Computed values

AlMgPt6 [P4/mmm] by r²SCAN+SOC → N(E) within ~0.4 eV of EF 0.657 states/eV per atom
AuPt [P4/nmm], neutral Pt-on-Au antisite, 36-atom cell, Pt-rich growth conditions by SG4 (remark: doubtful: it includes the strain energy of another functional's geometry) → formation energy 0.29 eV
AsCsH2 [Cm] by DFT (PBEsol) → mh* (harmonic average over directions) 1.287 m₀
Pd9Sb2Ta [P4/mmm], neutral Ta-on-Sb antisite, 24-atom supercell by HSE06 hybrid DFT → N(E) within ~0.4 eV of EF 0.395 states/eV per atom